Sr3Sb2 (P-3m1) by r2SCAN+rVV10 → average Bader volume of Sr 22.9 Å^3, average Bader volume of Sb 61.0 Å^3
orthorhombic CsCe2S6 (Amm2, #38) by r2SCAN+rVV10 → average Bader volume of Cs 37.0 Å^3, average Bader volume of Ce 18.4 Å^3, average Bader volume of S 28.2 Å^3